CsNaPH (space group P3m1), substitutional Ge on the P site (Ge_P), doped with 11.1% germanium
functional: HSE03
total spin moment per cell: 1 μ_B
highest spin magnetic moment among all atomic sites: 0.275 μ_B

Cs₂CoSiO₄ (space group Cmc2₁), substitutional B on the Si site (B_Si), 1 out of 4
functional: PBEsol+U
total spin moment per cell: 13 μ_B
highest spin magnetic moment among all atomic sites: 3.020 μ_B

CsGeBiBr₆ (space group P312), substitutional S on the Br site (S_Br), 1 out of 18
functional: DFT-PBEsol
total spin moment per cell: 1 μ_B
highest spin magnetic moment among all atomic sites: 0.225 μ_B

kesterite CZGeS (space group I4̄), substitutional P on the Zn site (P_Zn), 1 out of 5
functional: DFT (LDA)
total spin moment per cell: 1 μ_B
highest spin magnetic moment among all atomic sites: 0.466 μ_B

RbGeF₂Cl (space group P2₁/m), substitutional O on the Cl site (O_Cl), 1 out of 6
functional: DFT (r2SCAN)
total spin moment per cell: 1 μ_B
highest spin magnetic moment among all atomic sites: 0.200 μ_B

gallium aluminum nitride (Ga₃AlN₄) (space group R3m), neutral Ga vacancy (V_Ga) (site 2 of 3), calculated in a cell of 32 atoms
functional: DFT (r2SCAN)
total spin moment per cell: 3 μ_B
highest spin magnetic moment among all atomic sites: 0.652 μ_B

barium strontium aluminum oxide (BaSrAl₄O₈) (space group Imm2), neutral H interstitial (Hᵢ), calculated in a cell of 28 atoms
functional: DFT (r2SCAN)
remark: doubtful: this method may have relaxed the cell to another structure than the given one
total spin moment per cell: 1 μ_B
highest spin magnetic moment among all atomic sites: 0.298 μ_B

2H-copper(I) gallium oxide, substitutional Ti on the Ga site (Ti_Ga), 1 out of 8
functional: DFT-PBEsol
remark: doubtful: the moment doesn't fit the electron count, so bands are partly filled on this k-mesh
total spin moment per cell: 0.723 μ_B
highest spin magnetic moment among all atomic sites: 0.602 μ_B